Calculated properties

With rev-vdW-DF2, we obtain for the transition state for F diffusion into Si-terminated Mo3Si(110) (most weakly bound F adatom at a coverage of 10.3 atoms/nm² (7 per cell), the rest remaining adsorbed, between its most stable surface site and its most stable subsurface site within 2.15 Å of the surface) (remark: the saddle leads to a state with another adatom moved) a max. host atom displacement (combined effect of all F in the cell) of 0.40 Å and a F-induced host strain energy (supercell total for all F atoms) of 3.59 eV.

Calculations on subsurface interstitial O under the Si/Ti-terminated Ti5Si3(0001) surface (the most weakly bound atom of an adsorbed layer of 10.4 O atoms/nm² (5 per cell), with the others left on the surface, most stable site up to 2.15 Å deep) with rev-vdW-DF2 yield a max. host atom displacement (combined effect of all O in the cell) of 0.29 Å and an O-induced host strain energy (supercell total for all O atoms) of 0.71 eV.